| formula | system | functional | remark | result |
|---|---|---|---|---|
| Σ77 (645)[11-2] symmetric tilt grain boundary in fcc Al | - | LAK + Landauer transport | the same calculation in r2SCAN missed its lab check | AR 0.362 fΩ m²; mean electron reflection probability 33.2 %; ballistic Landauer conductance per unit area 0.9149 ×10¹⁵ S/m² |
| intrinsic stacking fault on (1 1 1) with displacement vector 1/6[1 1 -2] in fcc Rh | - | r2SCAN + Landauer transport | this method missed its lab check | AR 0.101 fΩ m²; mean electron reflection probability 18.3 %; ballistic Landauer conductance per unit area 1.806 ×10¹⁵ S/m² |
| Σ3 (11-1)/(-1-15)[1-10] ATGB in CsCl-type RhAl | - | r2SCAN + Landauer transport | this method missed its lab check on pure metals' clean boundaries; may not be converged | AR 3.97 fΩ m²; electron reflection coefficient R (mean), (11-1) side incidence 61.9 %; electron reflection coefficient R (mean), (-1-15) side incidence 65.0 %; ballistic Landauer conductance per unit area 0.1598 ×10¹⁵ S/m² |
| the asymmetric 43.1° grain boundary (3 -15 5)/(13 -9 3) (Σ37) in fcc Ir | - | PBEsol + spin-orbit coupling + Landauer transport | the same calculation in r2SCAN missed its lab check; a form of nearly equal energy has another resistance | AR 0.701 fΩ m²; electron reflection coefficient R (mean), (3 -15 5) side incidence 58.0 %; electron reflection coefficient R (mean), (13 -9 3) side incidence 57.4 %; ballistic Landauer conductance per unit area 0.8232 ×10¹⁵ S/m² |
| the bcc W(110) / 12.3 N atoms per nm² / bcc W(110) junction | listed from the bottom up, close-packed rows parallel | r2SCAN + Landauer transport | this method missed its lab check on sharp joins of pure metals; an idealized interface | AR 1.42 fΩ m²; mean electron reflection probability 53.3 %; ballistic Landauer conductance per unit area 0.3740 ×10¹⁵ S/m² |
| (31-44) boundary between twin-related grains of close-packed hexagonal Ru | - | r2SCAN + Landauer transport | this method missed its lab check | AR 0.604 fΩ m²; mean electron reflection probability 50.1 %; ballistic Landauer conductance per unit area 0.8291 ×10¹⁵ S/m² |